Ga vacancy with added H near the interface of SiO₂ on the polar faces of GaN, depth 3.3 Å in the GaN, Ga-polar (0001) face against SiO₂, interface 1 by HISS (remark: one site in one model; shallow levels aren't counted; the defect moves or rebonds away from this site; a broken-symmetry spin state) → stable charge with the Fermi level at the VBM of GaN 4 e, stable charge with the Fermi level at the CBM of GaN -2 e